Computed values

With rev-vdW-DF2//r2SCAN+rVV10, we obtain for NiCp2 adsorbed on bare monoclinic HfO2(-111) (molecularly adsorbed at 0.76 per nm²) (remark: not checked against measurements) an adsorption energy (negative if bound) of -0.84 eV.